r²SCAN gives monoclinic Be2Ac2O5(11-1) (space group C2/c, No. 15) a surface energy of 1.10 J/m2.